Simulation summary

compound, space group, method, result, lab value
Li2CdBr4, I-42m, r²SCAN+rVV10, crystallographic density Dx 3.78 g/cm3; energy relative to competing phases 50 meV atom⁻¹; cohesion energy 2.89 eV atom⁻¹, -
wurtzite BeS, -, DFT (r2SCAN), crystallographic density Dx 2.36 g/cm3; cohesion energy 4.59 eV atom⁻¹, "BeS (F-43m): cohesive energy = 824 kJ/mol (heats of formation); BeS (ZnS type, F-43m): density = 2.36 g/cm³"
Ge1 Hg1 Se4 Zn1, "P-42c, tetragonal", r²SCAN+rVV10, crystallographic density Dx 6.12 g/cm3; cohesion energy 2.87 eV atom⁻¹, -
Cl1 Hg1 I1, "Cmcm, orthorhombic", r²SCAN+D4, crystallographic density Dx 5.65 g/cm3, -